DFT results

At the HSE06 level, a thin (100)-oriented layer of SrAg5In (~7 Å thick, outermost Ag replaced by Au) shows a density of states within about 0.2 eV of the Fermi level of 0.287 states/eV per atom.
According to PET-OMat-S (machine-learned potential), a neutral Ti-on-Pd antisite in TiPdTe4 (P-3m1) (24-atom cell, from the pure elements) (remark: doubtful: it includes the strain energy of another functional's geometry) has a defect formation energy of -0.73 eV.
According to PBEsol+SOC, a Mn dopant on an In site in 3R-copper indium oxide (1 of 7 replaced) has a net spin moment of the cell of 3.963 μB, a largest spin moment on one atom of 3.743 μB and a largest orbital moment on one atom, in size of 0.016 μB.
At the LDA level, a (001) film of Ti2As (about 14 Å thick, with V for the outermost Ti) shows a work function of 3.87 eV.